Task: estimate the DFT-HSE06 result for a platinum-for-silicon substitution in zincblende Si₀.₅Ge₀.₅ (F4̄3m, no. 216) (ordered phase of the alloy, minimum-energy defect configuration at each q) (remark: a charge isn't stable at this strain; not checked against measurements).
Answer: change in formation energy at -2% biaxial strain in the (001) plane in the most favourable orientation (charge +1, Fermi level at the valence band top) -64 meV

Task: estimate the DFT-HSE06 result for an oxygen-for-phosphorus substitution in zincblende GaP (lowest-energy structure taken separately for each charge) (remark: a charge isn't stable at this strain; not checked against measurements).
Answer: change in formation energy at -2% biaxial strain in the (001) plane in the most favourable orientation (charge 0) -200 meV and change in formation energy at +2% biaxial strain in the (001) plane in the most favourable orientation (charge 0) 128 meV

Task: estimate the DFT-HSE06 result for a platinum substitutional in Si-I (lowest-energy structure taken separately for each charge) (remark: a charge isn't stable at this strain).
Answer: change in formation energy at -2% biaxial strain in the (001) plane in the most favourable orientation (charge +2, Fermi level at the valence band top) 151 meV, change in formation energy at +2% biaxial strain in the (001) plane in the most favourable orientation (charge +2, Fermi level at the valence band top) 316 meV, change in formation energy at -1% strain under uniaxial stress along [110] in the most favourable orientation (charge +2, Fermi level at the valence band top) 142 meV and change in formation energy at +1% strain under uniaxial stress along [110] in the most favourable orientation (charge +2, Fermi level at the valence band top) 78 meV

Q: What does DFT-HSE06 give for a fluorine-for-carbon substitution in 3C-SiC (lowest-energy structure taken separately for each charge) (remark: it may have changed its form; a charge isn't stable at this strain; not checked against measurements)?
A: The change in formation energy at -2% biaxial strain in the (001) plane in the most favourable orientation (charge +2, Fermi level at the valence band top) is 224 meV and the change in formation energy at -1% strain under uniaxial stress along [110] in the most favourable orientation (charge +2, Fermi level at the valence band top) is 154 meV.